- Ta4VW2Sn2 in I4/mmm: r2SCAN K<sub>0</sub> 138 GPa
- monoclinic HfMgNa<sub>2</sub>Te<sub>4</sub> in #10: r2SCAN K<sub>0</sub> 34 GPa
- Ac2PoO2 in I4/mmm: r2SCAN K<sub>0</sub> 63 GPa
- rhombohedral IrGaO<sub>3</sub> in #148: r2SCAN K<sub>0</sub> 239 GPa
- monoclinic Ni<sub>4</sub>SmLa<sub>3</sub> in #6: r2SCAN K<sub>0</sub> 64 GPa
- orthorhombic CdMgAsCl in #24: r2SCAN+rVV10 K<sub>0</sub> 25 GPa
- Li11Mg6Al15As4Se8S20 in P-42m: r2SCAN K<sub>0</sub> 51 GPa
- RuV(BO3)2 in R-3: r2SCAN K<sub>0</sub> 214 GPa
- trigonal BaK<sub>2</sub>O<sub>2</sub> in #164: LDA K<sub>0</sub> 47 GPa
- Na2NiGa6Al20O41 in C2/m: r2SCAN K<sub>0</sub> 182 GPa
- C49 zirconium disilicide: r2SCAN K<sub>0</sub> 130 GPa
- rock-salt yttrium monoarsenide in #225: r2SCAN+rVV10 K<sub>0</sub> 84 GPa